When the (110) HfZrRuRh surface in F-43m (film thickness 9.1 Å) is calculated with HISS+SOC, the work function is 4.3 eV.
When the (110) surface of LiBaGaP2 in C2/m (7.6 Å film) is calculated with HSE, the E_vac − E_VBM is 4.4 eV.
When the Fe_Be defect in beta-BeO (1 of 16 replaced) is calculated with r²SCAN, the reflectance (589 nm) is 6.937 %, the n at 589 nm is 1.715, the optical constant k at λ = 589 nm is 0.000, the n at 193 nm is 1.897 and the optical constant k at λ = 193 nm is 0.146.
We ran r²SCAN on CsRb3Sr4Sb4 in I4mm and found that its aggregate shear-wave velocity VS is 1.399 km s⁻¹ and its ΘD (elastic) is 129.3 K.